DFT results

crystal; symmetry; case; theory; static dielectric constant κ
TiSSe; I212121; +2% uniaxial strain along [010]; DFT-PBEsol; 12.2
Be2Cd3S5; #44; -; DFT-PBEsol; 9.4